Computed values

formula; symmetry; system; method; remark; result; lab value
W2Mo3Si3; Ibam; (321) surface; r²SCAN; -; surface energy 2.6 J/m2; -
Ta3W5; R-3m; -; r²SCAN; -; "shear modulus 103 GPa; Young's modulus 275 GPa"; -
Tb5ZnTe4; I4/m; -; r2SCAN+rVV10; -; volume 29 Å³/atom; -
SrTi(BO3)2; R-3; -; r2SCAN+rVV10; -; volume 11 Å³/atom; -
V-phase Sc2AlSi2; -; -; r²SCAN; -; "width of the hyperbolic range of photon energy 0.00 eV; chroma C* 3; lightness L* 78; redness a* -1; yellowness b* -3; least plasma energy over polarisations 3.32 eV"; -
Tl2Se3; C2/c; -; HSE06; -; calculated least direct gap 1.36 eV; -
CdSO4; Cmcm; -; r²SCAN; -; "lattice thermal conductivity along a at 300 K by the Boltzmann equation in r2SCAN 2.73 W/(m K); lattice thermal conductivity along b at 300 K by the Boltzmann equation in r2SCAN 1.32 W/(m K); lattice thermal conductivity along c at 300 K by the Boltzmann equation in r2SCAN 1.82 W/(m K); free path beyond which half of the heat is carried at 300 K by the Boltzmann equation in r2SCAN 5.6 nm; mean lattice thermal conductivity with one isotope of each element at 300 K by the Boltzmann equation in r2SCAN 1.96 W/(m K); share of the heat-carrying phonons' scattering that is by four-phonon collisions at 300 K by the Boltzmann equation in r2SCAN 30.0 %"; -
L21 Co2TiAl; -; (110) surface; r²SCAN; -; surface energy 2.5 J/m2; -
AgCu2SbSe4; I-42m; -; r²SCAN; -; magnetic moment 0.0 μB/atom; -
Hg5Te4Se; I-4; -; r2SCAN+rVV10; -; "shear modulus 13 GPa; Young's modulus 36 GPa"; -
Cu6MoO8; Pm-3; -; HSE06; -; calculated least direct gap 2.76 eV; -
Mn5VO8; P-1; -; r2SCAN+U; the magnetic order is undecided; "largest atomic moment 4.22 μB; magnetisation 0.29 T; lead of parallel spins over the best other order -35 meV per magnetic atom"; -
Pb2O3; P21/c; -; DD-RSH-CAM with spin-orbit coupling; -; calculated band gap 2.4 eV; -
YCuSb2; P4/nmm; (100) surface; PBEsol; -; surface energy 1.0 J/m2; -
Zn4SeS3; I-42m; -; HSE06; -; calculated band gap 3.1 eV; -
orthorhombic MgGeN2; -; -; r2SCAN+rVV10; -; "density 4.44 g/cm³; energy above competing phases -258 meV/atom; cohesive energy 4.66 eV/atom"; density = 4.41 g/cm³ (X-ray density, X-ray powder diffraction)